Simulation summary

According to AM05, the (001) surface of FeB-type TiSi (space group Pnma) (5.0 Å film) has a work function of 4.0 eV.

According to DFT (PBEsol), Ir₂Cu(101) surface (space group I4/mcm) (slab thickness = 8.8 Å) has a work function of 5.2 eV.

According to DFT (PBEsol), TiNiGe(001) surface (space group Pnma) (slab thickness = 3.5 Å) has a work function of 3.9 eV.

According to r2SCAN+rVV10, C14 HfCr₂(101̄0) surface (slab thickness = 13.0 Å) has a work function of 3.8 eV.

At the DFT (PBE) level, the (110) surface of LiZn (space group Pm-3m) (4.3 Å film) shows a work function of 3.0 eV.

According to DFT-LDA, a thin film exposing the (001) face of PdAg₂ (t_film ≈ 9 Å, surface ∥ parent {110}_cubic, outermost Ag → Li) has a work function of 3.2 eV.

At the DFT (PBE) level, the (111) surface of L12 AlFe3 (space group Pm-3m) (10.4 Å film) shows a work function of 4.8 eV.

At the DFT (PBE) level, TaNbN₂(112̄0) surface (space group P6̄m2) (slab thickness = 5.9 Å) shows a work function of 4.0 eV.

Measurements on NiSi2 (Fm-3m) find a work function of 5.03 eV. At the DFT (PBEsol) level, the (110) surface of NiSi2 (space group Fm-3m) (5.7 Å film) shows a work function of 5.1 eV.

According to DFT (PBE), InAlCO(112̄0) surface (space group P3m1) (slab thickness = 5.1 Å) has a work function of 4.2 eV.

According to DFT (PBEsol), a 2D sheet of Zr₂Sn₂S₄TeSe₃ (remark: doubtful) has a work function of 5.9 eV.

At the DFT (PBEsol) level, the (10-10) surface of 1T-LiTiS2 (space group P-3m1) (14.7 Å film) shows a work function of 4.6 eV.

According to PBE+D3(BJ), a 2D sheet of vulcanite (CuTe) (1L nanosheet) has a work function of 4.3 eV.

According to WC, a thin film exposing the (001) face of Cr (approx. thickness 10 Å, Ni instead of the outermost Cr) has a work function of 5.0 eV.

According to DFT-LDA, TaNiAl₂(100) surface (space group I4̄m2) (slab thickness = 7.5 Å) has a work function of 4.3 eV.

At the DFT (PBE) level, LiGe(001) surface (space group I4₁/amd) (slab thickness = 11.4 Å) shows a work function of 3.1 eV.

At the r2SCAN meta-GGA level, CuIn₄(110) surface (space group Ccce) (slab thickness = 10.9 Å) shows a work function of 4.2 eV.

According to DFT (PBE), InAl₄(110) surface (space group I4/mmm) (slab thickness = 6.3 Å) has a work function of 4.3 eV.

At the DFT-LDA level, AuSn₄(110) surface (space group Ccce) (slab thickness = 5.7 Å) shows a work function of 4.5 eV.

According to r2SCAN+D3(BJ), the (100) surface of Li2Mg (space group Cmcm) (9.8 Å film) has a work function of 3.5 eV.

When the (10-10) surface of Os (P63/mmc) is measured, the work function is 5.34 eV (single crystal, (10-10) face). At the DFT (PBEsol) level, Os(101̄0) surface (space group P6₃/mmc) (slab thickness = 14.2 Å) shows a work function of 5.2 eV.

At the DFT-LDA level, a sheet of ZrMoSe2Te2 (space group Cm) (2 layers) shows a work function of 5.0 eV.

At the PBE+D3(BJ) level, the neutral As vacancy in a sheet of GeAsSe (calculated in a cell of 24 atoms) (remark: doubtful) shows a work function of 4.5 eV.

At the r2SCAN meta-GGA level, Zr₂TaC₃(101̄0) surface (space group P3̄m1) (slab thickness = 5.6 Å) shows a work function of 3.5 eV.